* C on O's site with added H near the interface of amorphous HfO2 on amorphous InGa3Zn2O8, 1.9 Å into the amorphous InGa3Zn2O8 from interface 1: hybrid DFT (HSE06) (remark: one site in one model; includes a wider rearrangement of the stack; an unsure charge correction; the passivant doesn't stay bonded at the defect; not checked against measurements) ΔE_pass relative to H2 molecules, EF at mid-gap of a-InGa3Zn2O8 (negative = exothermic) -1.73 eV
* N on O's site with added H near the interface of amorphous Al2O3 on amorphous InGaZnO4, 6.6 Å into the amorphous InGaZnO4 from interface 2: DFT (r2SCAN) (remark: one site in one model; includes a wider rearrangement of the stack; an unsure charge correction; the passivant doesn't stay bonded at the defect; its depth differs with its charge; not checked against measurements) ΔE_pass relative to H2 molecules, EF at mid-gap of a-InGaZnO4 (negative = exothermic) -1.66 eV
* Ga vacancy containing extra H near the interface of amorphous HfO2 on amorphous InGaZnO4, 1.0 Å into the a-InGaZnO4 from interface 1: HISS (remark: one site in one model; includes a wider rearrangement of the stack; an unsure charge correction; a broken-symmetry spin state; not checked against measurements) ΔE_pass relative to H2 molecules, EF at mid-gap of a-InGaZnO4 (negative = exothermic) -2.74 eV
* H-decorated V_O near the interface of HfO2/SiO2/Si(001), model 2, 0.0 Å below the upper SiO2/Si(001) interface (interface 1), in the Si: hybrid DFT (HSE06) (remark: one site in one model; not checked against measurements) energy of passivation with H2 molecules as the source or sink of atoms (EF midway between the Si VBM and CBM, negative if exothermic) 0.54 eV
* N-vacancy–2H complex near the interface of a Si3N4 overlayer on the polar Al0.25Ga0.75N faces, 1.2 Å inside a-Si3N4, from interface 1, the metal face (0001) of Al0.25Ga0.75N against Si3N4: HISS (remark: one site in one model; not checked against measurements) defect passivation energy with a reservoir of H2 molecules and a mid-gap Fermi level in Al0.25Ga0.75N (negative for an exothermic reaction) -1.16 eV
* complex of one oxygen vacancy and 2 hydrogen atoms near the a-Al2O3/a-SiO2 interface, 1.2 Å into the a-Al2O3 from interface 1: HISS (remark: one site in one model; includes a wider rearrangement of the stack; an unsure charge correction; a lower structure may be missing; not checked against measurements) ΔE_pass relative to H2 molecules, EF at mid-gap of a-Al2O3 (negative = exothermic) 0.18 eV
* an O vacancy with added H near the interface of amorphous ZrO2 on amorphous SiO2, 0.3 Å into the amorphous ZrO2 from interface 1: DFT (r2SCAN) (remark: one site in one model; a lower structure may be missing; not checked against measurements) ΔE_pass relative to H2 molecules, EF at mid-gap of a-ZrO2 (negative = exothermic) -0.45 eV
* complex of one oxygen vacancy and 2 hydrogen atoms near the interface of orthorhombic-phase Hf0.5Zr0.5O2(100) on amorphous Al2O3, 0.0 Å into the a-Al2O3 from interface 1: hybrid DFT (HSE06) (remark: one site in one model; a lower structure may be missing; the passivant doesn't stay bonded at the defect; a nearby site is lower; a lower state of another sort isn't counted; its depth differs with its charge; not checked against measurements) passivation reaction energy with H2 molecules as atom reservoir (exothermic if negative), Fermi level at midgap of orthorhombic Hf0.5Zr0.5O2 -0.53 eV
* O vacancy with 2 added H atoms near the monoclinic HfO2(001)/amorphous SiO2 interface, 2.0 Å into the a-SiO2 from interface 1: hybrid DFT (HSE06) (remark: one site in one model; not checked against measurements) passivation reaction energy (negative if exothermic) exchanging atoms with H2 molecules (Fermi level at mid-gap of monoclinic HfO2) -0.24 eV
* N vacancy with added H near the interface of SiO2 on the polar faces of GaN, in the GaN, 3.9 Å away from interface 1 with SiO2, gallium face (0001): DFT (r2SCAN) (remark: one site in one model; the passivant doesn't stay bonded at the defect; not checked against measurements) defect passivation energy with a reservoir of H2 molecules and a mid-gap Fermi level in GaN (negative for an exothermic reaction) 0.19 eV
* N on Si's site with added H near the interface of nitrided SiO2 on Si(001), 7.6 Å into the Si from interface 1: HISS (remark: one site in one model; the passivant doesn't stay bonded at the defect; not checked against measurements) energy of passivation with H2 molecules as the source or sink of atoms (EF midway between the Si VBM and CBM, negative if exothermic) -0.75 eV
* P on Si's site with added H near the interface of nitrided SiO2 on the polar faces of 4H-SiC, 4H-SiC (0001) Si-face/SiO2 after nitridation, interface 1, 3.3 Å into the 4H-SiC: HISS (remark: one site in one model; not checked against measurements) reaction energy ΔE for passivation with H2 molecules as the atom reservoir (ΔE < 0 if exothermic, EF at midgap in 4H-SiC) 1.63 eV